DFT results

| Crystal | Symmetry | System | Functional | Remark | Result |
|---|---|---|---|---|---|
| AlGa₄As₂Sb₃ | Cm | - | HSE06 | - | theoretical largest spacing between adjacent energy levels near the Fermi level 1.018 eV; theoretical energy gap between occupied and unoccupied states 1.018 eV |
| Pt₆VZr | P4/mmm | neutral Vac_Zr center, 32-atom cell | r2SCAN | - | average displacement of first-nearest-neighbor atoms away from the defect site -0.018 Å; maximum host-atom displacement Δr_max 0.047 Å |
| HgCdSSe | Cm | - | r2SCAN | - | Hg₂SSe–Cd₂SSe mixing energy (R3m endmembers as reference) 6.939 meV atom⁻¹ |
| Rh₄Cr₃Mo | I4/mmm | (100) facet, 9.3 Å film | PBEsol | not the ground state; doubtful | surface energy γ 2.9 J m⁻² |
| CuAuF₆ | P2₁/c | (010) facet, 5.5 Å film | HISS | - | theoretical direct gap E_g,dir 2.426 eV |
| Pb₃S₂Br₂ | C2/m | (001) facet, 7.6 Å film | LDA | - | EA 4.2 eV |
| AgW₆ | R3̄ | (101̄0) facet, 6.9 Å film | mTASK | - | vacuum work function 4.1 eV |
| Ba2WAlO6 | I4/mmm | neutral Ba vacancy, 30-atom cell, from the pure elements | r2SCAN | - | E_f 3.1 eV |